Simulation summary

At the r²SCAN level, the 193Ir Mössbauer spectrum of Y5IrGe2 [Pnma] shows a δIS (Ir, rel. to Ir metal) of 2.99 mm/s.
According to r²SCAN, 193Ir Mössbauer spectroscopy of orthorhombic intermetallic CoIrPt14 [Amm2, no. 38] has a δIS (Ir, rel. to Ir metal) of -0.48 mm/s.
At the r²SCAN level, 193Ir Mössbauer spectroscopy of hexagonal magnesium nickel iridium boride (Mg3Ni2Ir3B) [P-62m, no. 189] shows a δIS (Ir, rel. to Ir metal) of -0.03 mm/s.
According to r²SCAN, 193Ir Mössbauer spectroscopy of rhombohedral Na2IrTeO6 [R3, no. 146] has a δIS (Ir, rel. to Ir metal) of -0.98 mm/s.
At the r²SCAN level, 193Ir Mössbauer spectroscopy of rhombohedral chromium iridium nitride (Cr2IrN) [R3m, no. 160] shows a δIS (Ir, rel. to Ir metal) of 0.59 mm/s.
At the r²SCAN level, 193Ir Mössbauer spectroscopy of orthorhombic magnesium iridium phosphide (MgIrP) [Pnma, no. 62] shows a δIS (Ir, rel. to Ir metal) of -0.26 mm/s.
At the r²SCAN level, 193Ir Mössbauer spectroscopy of cubic intermetallic Sc2Ir [Fd-3m, no. 227] shows a δIS (Ir, rel. to Ir metal) of 1.91 mm/s.
At the r²SCAN level, the 193Ir Mössbauer spectrum of IrPdGe2 [P21/m] shows a δIS (Ir, rel. to Ir metal) of -0.50 mm/s.
At the r²SCAN level, the 193Ir Mössbauer spectrum of BiIrS [Pca21] shows a δIS (Ir, rel. to Ir metal) of -1.02 mm/s.
At the r²SCAN level, 193Ir Mössbauer spectroscopy of monoclinic intermetallic Sr4Ir2Ga3 [C2/m, no. 12] shows a δIS (Ir, rel. to Ir metal) of 0.62 mm/s.
According to r²SCAN, 193Ir Mössbauer spectroscopy of trigonal strontium copper iridium oxide (Sr3Cu2IrO9) [P-3m1, no. 164] has a δIS (Ir, rel. to Ir metal) of 0.80 mm/s.
At the r²SCAN level, the 193Ir Mössbauer spectrum of NaSr3IrO6 [R-3c] shows a δIS (Ir, rel. to Ir metal) of 0.05 mm/s.